DFT results

At the ωB97X-D3(BJ) level, the reactant complex of the gas-phase reaction Al(CH3)3 + HOSiH2OSiH2OH → Al(OSiH2OSiH2OH)(CH3)2 + CH4 (singlet; path: direct proton transfer from the second OH; second reactant: a molecular model of a pair of neighbouring silanols; surface modeled: silica) shows a bond order (Mayer) of the H–C bond formed on going from reactants to products of 0.07, a H–O distance (bond formed in the reaction) of 2.58 Å and a bond order (Mayer) of the H–O bond formed on going from reactants to products of 0.02.